DFT results

r2SCAN predicts that K2Ba7Al12O24Te (R3m) has a magnetic moment per atom of 0.00 μ_B/atom.
r²SCANh predicts that orthorhombic RbTi2N3 (Cmc2_1) has a calculated VBM–CBM gap of 2.40 eV.